Simulation summary

formula  symmetry  case  theory  result
GaCo3Fe2  P-3m1  +1% biaxial strain in the (0001) plane  PBEsol  strain normal to the (0001) plane -0.528 %
SnNbHfS6  R3  -  rVV10  bulk modulus 36 GPa